Computed values

When CuAl3P2Se2 (P-4m2) is calculated with HSE, the computed minimum direct band gap is 1.927 eV, the Voigt–Reuss–Hill shear modulus is 38.28 GPa, the Young's modulus (Voigt–Reuss–Hill average) is 98.67 GPa, the elastic constant C11 is 142.7 GPa, the elastic constant C12 is 34.74 GPa and the elastic constant C13 is 59.50 GPa.
When GaAl3P2Sb2 (Cm) ((001)-plane biaxial strain: +3%, cell clamped out of plane) is calculated with HSE, the computed minimum direct band gap is 0.748 eV, the strain energy E_s is 21.49 meV/atom and the half-trace of the in-plane stress tensor (compression negative) is 4.382 GPa.
We ran r²SCAN on LiVTe2 (P63/mmc) (on the lattice of LiNbTe2) and found that its computed minimum direct band gap is 0.420 eV.
When CO2 (P42/mnm) is calculated with evGW0@PBEsol, the computed minimum direct band gap is 11.46 eV.
We ran DD-r²SCANH on C4H11NO2 (P21/c) (under 4.5 GPa pressure) and found that its computed minimum direct band gap is 9.080 eV.
We ran GLLB-SC on Sc5CuSe6S2 (R3m) and found that its computed minimum direct band gap is 2.164 eV.
We ran GGA-PBEsol on Pb2Hg2ZnTe5 (I-4m2) and found that its computed minimum direct band gap is 0.709 eV.
When InGa5Al2As8 (C2) is calculated with r²SCAN, the computed minimum direct band gap is 1.095 eV.
We ran r²SCAN+rVV10 on CdI3 (C2) (biaxially strained by +2.4% in the (100) plane) and found that its computed minimum direct band gap is 2.284 eV.
When LiAgAlInS4 (I-4) is calculated with DD-r²SCANH, the computed minimum direct band gap is 3.740 eV.
We ran GGA-PBEsol on CuAuAl2Se4 (I-4) (under 4 GPa pressure) and found that its computed minimum direct band gap is 0.750 eV.
We ran HSE on Cs3KRb2O6 (Imm2) ((001)-plane biaxial strain: +2.4%, cell clamped out of plane) and found that its computed minimum direct band gap is 3.057 eV, its directionally averaged hole effective mass (harmonic mean) is 2.485 m_e, its strain energy E_s is 4.248 meV/atom and its half-trace of the in-plane stress tensor (compression negative) is 1.250 GPa.
When Na3AlF6 (I4/mmm) (under 10 GPa pressure) is calculated with LDA, the computed minimum direct band gap is 5.513 eV.
When Ag2CdGeSe3Te (Cm) is calculated with M06-2X, the computed minimum direct band gap is 3.233 eV.
When Na2AlBO4 (I-4) is calculated with HSE, the computed minimum direct band gap is 6.637 eV.
When C12H4Br4Se2S4 (P-1) is calculated with HSE, the computed minimum direct band gap is 0.306 eV.